Crystal, Space group, Theory, Result
Sr2CaMgF8, "I4/mmm, #139", DFT-PBE, crystal density 3.759 g/cm3; average nearest-neighbor distance 2.330 angstrom; cell parameter a 5.548 angstrom; c lattice constant 11.24 angstrom; average nearest-neighbor distance around Ca (CN = 8) 2.413 angstrom; average nearest-neighbor distance around Mg (CN = 8) 2.287 angstrom
Hg4Zn2S3Te3, "Pm, #6", DFT-PBEsol, crystal density 7.109 g/cm3; average nearest-neighbor distance 2.528 angstrom; cell parameter a 7.347 angstrom; lattice parameter b 4.258 angstrom; c lattice constant 10.54 angstrom; lattice parameter β (conventional cell) 90.14 deg